{"compound": "Ge diffusion along the coincidence interface of Rh(111) with O-terminated α-quartz SiO2(0001)", "system": "13:4 surface unit cells, twist angle 13.9°, in-plane strain in SiO2 of -1.5% and -1.5%", "method": "RPBE", "remark": "the same calculation in r2SCAN missed its lab check; an idealized interface; metastable, as the host can rebuild around the defect", "energy of the Ge interstitial/interstitialcy relative to the lowest-energy Ge configuration there [eV]": 0.70}